Simulation summary

* NiPtIrO6 (P-31c): r²SCAN+U B/G 2.17, compressional wave velocity 5.18 km s⁻¹, transverse acoustic velocity 2.77 km s⁻¹, average elastic wave velocity v_m 3.09 km s⁻¹, Debye temperature 417 K, amorphous limit of the lattice thermal conductivity 1.2 W/mK
* Ca3Ni4Ge4 (I-43m): DFT (r2SCAN) (remark: metallic, and in good metals electrons carry most of the heat) B/G 2.18, compressional wave velocity 5.28 km s⁻¹, transverse acoustic velocity 2.82 km s⁻¹, average elastic wave velocity v_m 3.15 km s⁻¹, Debye temperature 360 K, amorphous limit of the lattice thermal conductivity 0.90 W/mK
* Sr2Zn4GaAl3 (P-4m2): DFT (r2SCAN) (remark: metallic, and in good metals electrons carry most of the heat) B/G 1.66, compressional wave velocity 4.71 km s⁻¹, transverse acoustic velocity 2.72 km s⁻¹, average elastic wave velocity v_m 3.02 km s⁻¹, Debye temperature 328 K, amorphous limit of the lattice thermal conductivity 0.75 W/mK
* NiIr3 (Imm2): DFT (r2SCAN) (remark: metallic, and in good metals electrons carry most of the heat) B/G 2.33, compressional wave velocity 5.11 km s⁻¹, transverse acoustic velocity 2.67 km s⁻¹, average elastic wave velocity v_m 2.98 km s⁻¹, Debye temperature 373 K, amorphous limit of the lattice thermal conductivity 1.0 W/mK
* Zr4Rh3Pd (Pm): DFT (r2SCAN) (remark: metallic, and in good metals electrons carry most of the heat) B/G 4.40, compressional wave velocity 4.74 km s⁻¹, transverse acoustic velocity 1.98 km s⁻¹, average elastic wave velocity v_m 2.24 km s⁻¹, Debye temperature 253 K, amorphous limit of the lattice thermal conductivity 0.70 W/mK
* Ba2MgCu3Sn4 (P-4m2): DFT (r2SCAN) (remark: metallic, and in good metals electrons carry most of the heat) B/G 1.81, compressional wave velocity 3.87 km s⁻¹, transverse acoustic velocity 2.18 km s⁻¹, average elastic wave velocity v_m 2.43 km s⁻¹, Debye temperature 248 K, amorphous limit of the lattice thermal conductivity 0.54 W/mK
* Rh4PdPt2 (R-3m): DFT (r2SCAN) (remark: metallic, and in good metals electrons carry most of the heat) B/G 2.18, compressional wave velocity 5.17 km s⁻¹, transverse acoustic velocity 2.76 km s⁻¹, average elastic wave velocity v_m 3.09 km s⁻¹, Debye temperature 378 K, amorphous limit of the lattice thermal conductivity 1.0 W/mK
* YMg2Zn9 (R-3m): DFT (r2SCAN) (remark: metallic, and in good metals electrons carry most of the heat) B/G 1.83, compressional wave velocity 4.82 km s⁻¹, transverse acoustic velocity 2.71 km s⁻¹, average elastic wave velocity v_m 3.01 km s⁻¹, Debye temperature 354 K, amorphous limit of the lattice thermal conductivity 0.89 W/mK
* Cu3In7 (Im-3m): DFT (r2SCAN) (remark: metallic, and in good metals electrons carry most of the heat) B/G 4.52, compressional wave velocity 3.26 km s⁻¹, transverse acoustic velocity 1.35 km s⁻¹, average elastic wave velocity v_m 1.52 km s⁻¹, Debye temperature 165 K, amorphous limit of the lattice thermal conductivity 0.44 W/mK
* CaNi4Ga6 (P-6m2): DFT (r2SCAN) (remark: metallic, and in good metals electrons carry most of the heat) B/G 2.34, compressional wave velocity 5.09 km s⁻¹, transverse acoustic velocity 2.66 km s⁻¹, average elastic wave velocity v_m 2.97 km s⁻¹, Debye temperature 362 K, amorphous limit of the lattice thermal conductivity 0.97 W/mK
* WMo4Si3 (I4/mcm): DFT (r2SCAN) (remark: metallic, and in good metals electrons carry most of the heat) B/G 1.96, compressional wave velocity 6.80 km s⁻¹, transverse acoustic velocity 3.75 km s⁻¹, average elastic wave velocity v_m 4.18 km s⁻¹, Debye temperature 513 K, amorphous limit of the lattice thermal conductivity 1.4 W/mK
* magnesium carbonate (Pnma): DFT (r2SCAN) B/G 1.86, compressional wave velocity 8.10 km s⁻¹, transverse acoustic velocity 4.53 km s⁻¹, average elastic wave velocity v_m 5.04 km s⁻¹, Debye temperature 707 K, amorphous limit of the lattice thermal conductivity 2.1 W/mK [experiment: MgCO3 (R-3c): Debye temperature 746.8 K (single crystal, 298 K, from elastic constants, Hill average from single-crystal elastic constants, ultrasonic pulse); MgCO3 (magnesite, R-3c): longitudinal speed of sound 8.2 km/s, transverse speed of sound 4.75 km/s]
* NbFeNi (Imma): DFT (r2SCAN) (remark: metallic, and in good metals electrons carry most of the heat) B/G 2.32, compressional wave velocity 5.86 km s⁻¹, transverse acoustic velocity 3.07 km s⁻¹, average elastic wave velocity v_m 3.43 km s⁻¹, Debye temperature 432 K, amorphous limit of the lattice thermal conductivity 1.2 W/mK
* V2MoAl (Ama2): DFT (r2SCAN) (remark: metallic, and in good metals electrons carry most of the heat) B/G 2.53, compressional wave velocity 6.60 km s⁻¹, transverse acoustic velocity 3.36 km s⁻¹, average elastic wave velocity v_m 3.77 km s⁻¹, Debye temperature 463 K, amorphous limit of the lattice thermal conductivity 1.3 W/mK
* SmAuGe (P63mc): DFT (r2SCAN) (remark: metallic, and in good metals electrons carry most of the heat) B/G 2.12, compressional wave velocity 3.81 km s⁻¹, transverse acoustic velocity 2.05 km s⁻¹, average elastic wave velocity v_m 2.29 km s⁻¹, Debye temperature 244 K, amorphous limit of the lattice thermal conductivity 0.56 W/mK
* Ti3Nb2 (I4/mmm): DFT (r2SCAN) (remark: metallic, and in good metals electrons carry most of the heat) B/G 5.97, compressional wave velocity 4.78 km s⁻¹, transverse acoustic velocity 1.77 km s⁻¹, average elastic wave velocity v_m 2.01 km s⁻¹, Debye temperature 229 K, amorphous limit of the lattice thermal conductivity 0.68 W/mK [experiment: Ti0.6Nb0.4 (alloy, Im-3m): Debye temperature 224 K (calorimetric, read from smoothed curve through measured alloy data)]